First-principles data

AlZn2Ta (#123) by DFT (r2SCAN) (remark: doubtful) => mean Fermi velocity 7.488 10⁵ m/s